Simulation summary

Task: estimate the HSE06 on r2SCAN geometries result for the recoil ejection of HfCl from the surface of a-HfO2 carrying 6.7 OH nm⁻², 6.7 nm⁻² of which were then replaced by Cl (kick along the outward surface normal applied to HfCl as a unit, bridging ligands included, 3 Hf-O, 3 Hf-Cl and 1 Cl-Hf surface bonds, Hf 3.66 Å beneath the topmost atom, 1.19 nm² supercell, T = 0 K) (remark: not checked against measurements; a learned potential made the glass).
Answer: frozen-atom removal energy (to take neutral HfCl far away with every atom frozen) 19.07 eV

Q: What does PBEsol on r2SCAN geometries give for the recoil ejection of SiI from the surface of H-passivated Si(100)-2×1 (one H on every dimer atom) after H-to-I exchange at an areal density of 0.8 nm⁻² (SiI with 3 Si-Si bonds to the surface given a translational kick straight out along the normal, its Si starting 2.29 Å under the highest atom, in a 1.18 nm² cell at 0 K) (remark: the same calculation in r2SCAN missed its lab check on differences between elements' cohesive energies)?
A: The frozen-atom removal energy (to take neutral SiI far away with every atom frozen) is 6.44 eV.